r2SCAN+rVV10 gives Tl3PaSn2S6 (space group C2/m) an effective mass of holes in the b direction of 0.49 m₀, a m* of holes at 14° from the a-axis of 0.74 m₀ and a valence-band hole effective mass at an angle of 14° to the reciprocal axis c* of 1.9 m₀. r2SCAN+rVV10 gives PrLuSe3 (space group Cmcm) a principal EFG component V_zz at the Lu site of -8.20 ×10²¹ V/m², a η_Q(Lu) of 0.27, an absolute value of eQV_zz/h at the lutetium nucleus of 692 MHz and a highest zero-field quadrupole resonance frequency of the Lu nuclei of 147 MHz.